Computed values

We ran HSE06 on Mn3As2O8 [P-1] (remark: not the ground state) and found that its density is 4.255 g/cc, its average distance from each atom to its closest neighbor is 1.775 Å, its a is 5.423 Å, its b-axis length is 5.341 Å, its c is 6.790 Å and its avg. NN distance at the Mn site (4 neighbors) is 2.119 Å. When intermetallic MnCoPd2 [C2/m] is calculated with PBEsol, the density is 10.06 g/cc, the average distance from each atom to its closest neighbor is 2.629 Å, the a is 8.716 Å, the b-axis length is 2.717 Å, the c is 4.634 Å and the conventional-cell β is 100.7 deg.